First-principles data

CoOBr₂ (Immm); r2SCAN+U+rVV10; formation energy -0.3 eV per atom
AcIBrF (R3m); r2SCAN+rVV10; formation energy -3.0 eV per atom